Simulation summary

vdW-DF gives Mo3ReS8 (P-6m2, hexagonal) (external pressure of 6 GPa) a computed bandgap energy of 0.00 eV.